Computed values

According to RPBE, ZrMoN$_2$ [#187] has a DOS within ~0.2 eV of E$_F$ of 0.412 states/eV per atom and a ⟨v$_F$⟩ of 4.383 10⁵ m/s.
According to PBEsol, ZnP2O6 [Cc] (+0.5% uniaxial strain along [010]) has a longest center-to-vertex distance in the P coordination polyhedron of 1.615 Å and a mean transverse strain ε$_{trans}$ of -0.098 %.
At the BLYP level, Ba$_2$Bi$_2$O$_5$ [#14] (-1.2% biaxial strain in the (001) plane) shows an average electron effective mass of 0.61 mₑ.
At the PBE level, a sheet of PdTaNbS6 shows a DOS within ~0.2 eV of E$_F$ of 0.161 states/eV per atom.